DFT results

Compound & Space group & System & Functional & Result \\
\hline
HfTi$_{2}$N$_{3}$ (hafnium titanium nitride) & P$\bar{3}$m1 & - & BLYP & electronic density of states near the Fermi level (within about 0.2 eV) 0.351 states/eV per atom \\
C54 TiGe2 & Fddd & (001) surface, 13.2 Å film & DFT (r2SCAN) & electronic density of states near the Fermi level (within about 0.2 eV) 0.654 states/eV per atom \\
HfZrVSe$_{6}$ (hafnium zirconium vanadium selenide) & P3m1 & two-dimensional structure, 2 layers & PBE+D3(BJ) & electronic density of states near the Fermi level (within about 0.2 eV) 0.500 states/eV per atom; spin polarisation near the Fermi level 39.40 %; largest atomic spin magnetic moment 1.713 Bohr magnetons \\
CuMgO2 (001) & I4_1/amd, no. 141 & d_slab = 4.5 Å & PW91 & electronic density of states near the Fermi level (within about 0.2 eV) 0.321 states/eV per atom \\